DFT results

* monoclinic RaGdCl5 (C2/c, No. 15): r²SCAN+rVV10 formation enthalpy -2.8 eV atom⁻¹
* tetragonal Pt15AlSn4 (P4/mmm, No. 123): r2SCAN avg. Im ε_inter for λ from 800 to 2500 nm 22